Sr3Cu2Cd2P4 [P-3m1] was studied in r²SCAN shifted to the HSE06 gap, where its n(0) equals 3.11, its high-frequency dielectric constant ε∞ equals 9.67, its refractive index at a wavelength of 589 nm equals 3.78, its birefringence Δn at long wavelengths equals 0.188, its Δn at 589 nm equals 0.327 and its threshold energy for direct absorption of 1 per micrometer equals 1.81 eV.

Within r²SCAN shifted to the HSE06 gap, CaOBr2 [Cm, monoclinic] is found to have a n(0) of 1.90, a high-frequency dielectric constant ε∞ of 3.61, a refractive index at a wavelength of 589 nm of 1.96, a birefringence Δn at long wavelengths of 0.495, a Δn at 589 nm of 0.573 and a V-number of 21.

Rb2NaPu3O12 [R-3m, rhombohedral] was studied in r²SCAN shifted to the HSE06 gap, where its n(0) equals 2.14, its high-frequency dielectric constant ε∞ equals 4.59, its refractive index at a wavelength of 589 nm equals 2.32, its birefringence Δn at long wavelengths equals 0.202, its Δn at 589 nm equals 0.372 and its threshold energy for direct absorption of 1 per micrometer equals 2.87 eV.

Na2CuHgF6 [P21/c, monoclinic] was studied in r²SCAN shifted to the HSE06 gap, where its n(0) equals 1.53, its high-frequency dielectric constant ε∞ equals 2.34, its refractive index at a wavelength of 589 nm equals 1.55, its birefringence Δn at long wavelengths equals 0.044, its Δn at 589 nm equals 0.047 and its V-number equals 43.